Simulation summary

| Crystal | System | Method | Remark | Hydrogen-bond length from H to its acceptor (accepted from O) [Å] | Height above the adsorbate-free surface's top heavy atom [Å] |
|---|---|---|---|---|---|
| α-cristobalite SiO2(101) with 4.9 Q³ silanols/nm² | N atom (in C8H24N4O3Ta; bonded to 2 C and Ta; accepting an H bond from O; N-C 1.43 to 1.47 Å, N-Ta 2.17 Å; one of 3 alike) of the adsorbed product of the step O-Ta(NMe2)4* + O3 → O-Ta(NMe2)3(NMeCH2-OOOH)* (earlier: Ta(NMe2)5 binds at O-H and loses NMe2 as HNMe2), adsorption density 0.61 nm⁻² | r2SCAN+rVV10 | the product may have lower forms | 1.80 | 1.6 |